According to SCAN, Fe3Si4 (space group C2/m) (no spin) (remark: doubtful: it includes the strain energy of another functional's geometry) has a ΔE relative to the FM-initialized calculation of 240.1 meV per Fe atom.
According to DFT-PBEsol, HfZr2Pt4Bi4 intermetallic (space group Ama2, No. 40) (remark: doubtful: the gap is so narrow that the bands may be inverted) has a me* of 0.22 mₑ.
At the HLE17 level, the molybdenum rhenium sulfide MoReS4 (space group P-6m2, No. 187) (under 1 GPa pressure) shows a magnetic moment of 0.15 Bohr magnetons per atom.
At the DFT-PBEsol level, HgMgSe2 (space group Cmc21) (on the lattice of CdMgSe2) shows a mean NN distance of 2.548 Å and an average nearest-neighbor distance at the 5-coordinate Hg site of 2.908 Å.
At the DFT-r2SCAN level, the molybdenum tantalum sulfide Mo2TaS6 (space group C2/m, No. 12) shows a DOS near EF (about ±0.2 eV) of 0.167 states/eV per atom.
At the DFT-PBEsol level, the indium titanium oxide In2Ti2O7 (space group C2/m, No. 12) shows a V/N of 13.7 Å³ per atom.
At the DFT-PBEsol level, Ba2CuAg3O4 (space group C2/m) (+2.4% biaxial strain in the (001) plane) shows a V/N of 17.9 Å³ per atom.
At the MACE-MPA-0 (machine-learned potential) level, the potassium silver oxide KAgO2 (space group Pmmm, No. 47) shows an E_form of -0.79 eV/atom.
According to DFT-PBEsol, La2Li2HfZrPt4 (space group C222, No. 21) (remark: without LO-TO splitting) has a highest optical phonon frequency at Γ of 443 cm^-1.
According to DFT-HSE06, Ba5Pt2Sn intermetallic (space group I4/mcm, No. 140) has a calculated energy gap of 0.00 eV.
According to DD-RSH-CAM, Bi2LaAlO6 (space group R3) has a calculated energy gap of 4.59 eV.
According to rVV10, the niobium manganese telluride NbMn2Te6 (space group C2/m, No. 12) has a DOS near EF (about ±0.2 eV) of 0.474 states/eV per atom, a spin polarization near the Fermi level of -37.19 % and a maximum site-projected spin moment of 2.582 μB.
At the DFT (LDA) level, Ag2SiSe3 (space group Cc) (at 1.5 GPa) shows a calculated minimum vertical band gap of 1.169 eV.
At the optB86b-vdW level, the magnesium zinc mercury sulfide MgZn3Hg2S6 (space group P1, No. 1) shows a calculated energy gap of 1.23 eV.
At the DFT-HSE06 level, Rb3SbF6 (space group R3, No. 146) (+2% (0001) biaxial strain) shows a lattice strain perpendicular to the (0001) planes of -1.722 %.
According to DFT-r2SCAN, the magnesium yttrium tungsten oxide Mg2YWO6 (space group R3, No. 146) has a V/N of 11.4 Å³ per atom.